ωB97M-V//ωB97X-D3(BJ) gives the SnBr⁺ + I dissociation pathway of isolated SnBrI⁺ (remark: not checked against measurements) a 0 K dissociation energy of 0.62 eV.
r2SCAN predicts that an In atom (with a share of the trapped electrons; neighbours O at 2.13, 2.23, 2.38 and 2.46 Å; nearest metal Ga at 3.14 Å; 3.99 Å from the defect) at interstitial H (charge -1; as a hydroxyl; nearest metals Zn at 2.4 Å, Ga at 2.5 Å, In at 2.6 Å, In at 2.7 Å and Zn at 3.0 Å) in amorphous phase of InGaZnO4 (3 K/ps quench) (remark: a learned potential made the glass; it may ionize in a larger cell; metals trap two of the electrons, and in HSE06 such forms are almost never as stable as charge +1; includes a lasting rearrangement of the glass) has an increase in s-electron count within the atomic sphere relative to the same atom without the defect of 0.26.